First-principles data

We ran GGA-PBEsol on HfTaB$_{2}$(110) (space group P4/mmm) (7.0 Å thin film) and found that its calculated E$_{gap}$ is 0.00 eV.
Measurements on bulk GaP (F-43m) find a band gap of 2.27 eV. When the (110) surface of zinc-blende GaP (space group F-43m) (11.6 Å film) is calculated with HSE06@PBE, the calculated E$_{gap}$ is 1.78 eV.
Experimentally, bulk PbF2 (cubic, Fm-3m) has a band gap of 5.0 eV. When the (111) surface of PbF2 (space group Fm-3m) (13.6 Å film) is calculated with HSE06@PBE, the calculated E$_{gap}$ is 5.59 eV.
We ran GGA-PBEsol on TaCu(10-10) (space group R-3m) (4.8 Å thin film) and found that its calculated E$_{gap}$ is 0.00 eV.